DFT-HSE06 gives BSi2P in No. 122 an E_form of -0.20 eV/atom.

TASK predicts that Ga2MgSe2Te2 in No. 1 has a directional harmonic mean hole mass ⟨1/m_h*⟩⁻¹ of 0.699 m0.

PET-OMat-S (machine-learned potential) gives the Bi3Pt2Mg8(100) surface in No. 65 (13.4 Å thick film) (remark: doubtful: the cell, or its vacuum, may be too small for this result) an E_surf of 0.50 J m⁻².

DFT-PBEsol gives a neutral Ga vacancy defect (next to 5 Ga) in Ga6CuSr in No. 123 (32 atoms/cell) a N(E) within ~0.4 eV of E_F of 0.300 states/eV per atom.

PET-MAD-S 1.6 (machine-learned potential) gives the Ru2LaGeN(100) surface in No. 63 (3.9 Å thick film) an E_surf of 1.57 J m⁻².

DFT-r2SCAN gives the AuMgBa2(11-20) surface in No. 160 (19.0 Å thick film) a N(E) within ~0.2 eV of E_F of 0.912 states/eV per atom.

MS-B86bl gives the (110) surface of HfTiMoCo in F-43m (6.6 Å film) (remark: doubtful: it includes the strain energy of another functional's geometry) an E_surf of 2.45 J m⁻².

DFT-PBEsol predicts that HgGa7P4As4 in No. 1 (far configuration) (remark: doubtful: the cell, or its vacuum, may be too small for this result) has a pairwise interaction energy ΔE_int (positive = repulsive) of -0.913 eV.

r2SCAN+rVV10 gives a neutral O vacancy defect (next to 2 Nb) in Nb3Ca2O8 in No. 12 (26 atoms/cell) a N(E) within ~0.4 eV of E_F of 0.215 states/eV per atom.

DFT-PBEsol predicts that the NiNbTa(100) surface in No. 70 (6.3 Å thick film) has a work function φ of 4.41 eV.

r2SCAN+rVV10 predicts that Nb2Cr in I4/mmm has a N(E) within ~0.4 eV of E_F of 1.051 states/eV per atom.

rMS-RPBEl predicts that the IrFeTi2(110) surface in No. 225 (8.5 Å thick film) has a net spin moment of 0.10 μB per atom.